According to HSEsol, CdZn2Te3 (Cc) has a formation energy of -0.56 eV per atom.
In experiments on NaNbO3 (Pbcm), the bulk modulus is 157.5 GPa (298 K). At the r²SCAN level, sodium niobate (Pnma) shows a bulk modulus of 68 GPa.
According to r²SCAN+rVV10, with faces that a learned potential relaxed and DFT didn't, Ag2CuSbSe4 (I-42m) has a formation energy of a 5 nm particle, from slabs that a learned potential relaxed and DFT didn't of -0.057 eV per atom.
According to r²SCAN, from the Fermi surface, GdHfRh2 (Fm-3m) has a mean plasma frequency of 5.98 eV.